Sc5B2N7 in C2/m; PBEsol; computed bandgap energy 0.61 eV
InGaAlP3 in P3m1; PBE; atomic volume 22.6 Å^3/atom